Calculated properties

antipolar o-HfO2 (Pbca) with 6.25% Gd cation substitution compensated by 1.56% vacancies on the O sublattice, +3% biaxial strain relative to the polar phase's (001) plane, lowest-energy orientation for this phase, one Hf30Gd2O63 SQS cell | HSE06 on r²SCAN+rVV10 geometries (remark: not checked against measurements) | energy relative to the polar Pca21 film: -14.0 meV per formula unit
theta-aluminum(III) oxide, Fe(i) diffusion, path: the lowest for long-range travel along one line, charge +3 | GGA-PBEsol (remark: a rival form or path lies close; the supercell may bias an open shell's anisotropy; not checked against measurements) | lowest principal value of the saddle's elastic dipole less the ground state's orientation average (positive if it expands the crystal): -6.7 eV | middle principal value of the saddle's elastic dipole less the ground state's orientation average (positive if it expands the crystal): -1.5 eV | highest principal value of the saddle's elastic dipole less the ground state's orientation average (positive if it expands the crystal): 3.5 eV
amorphous HfSiO4, reaction Hf-O + HBr → Hf-Br + H-O of one molecule with one Hf-O bond, at one 2.02 Å bond picked as typical, with the attacked Hf bonded to 6 O, and the leaving O to 3 Hf at angles of 113° and 147° to the bond | PBE0-D3(BJ) on r²SCAN+rVV10 geometries (remark: a learned potential made the glass; the molecule splits at another bond first; the attacked bond doesn't fully break) | computed gap of the cell at Γ (in the product): 6.17 eV
H-terminated Si0.5Ge0.5(100)-(2×1) with one H per dimer atom, etch step (*Ge)2(*SiH)Ge• + C2F6(g) → (*Ge)2(*SiH)GeF + CF3(CF2)(g) (the dangling bond taking F from C2F6), A_cell = 1.22 nm² | RPBE//r²SCAN+rVV10 (remark: r2SCAN+rVV10 missed its lab check on barriers; one random arrangement of the alloy; semilocal DFT tends to lower or remove radicals' barriers) | activation barrier (from the adsorbed state): 1.12 eV | transition-state energy (relative to the separated reactants): 1.25 eV | reverse barrier (from the adsorbed products): 0.71 eV | overall barrier (largest rise from any state to a later one, desorption included): 1.25 eV